{"compound": "Sr-Ag compound Sr3Ag2", "space_group": "P4/mbm", "method": "DFT-r2SCAN", "formation energy [eV atom⁻¹]": -0.23}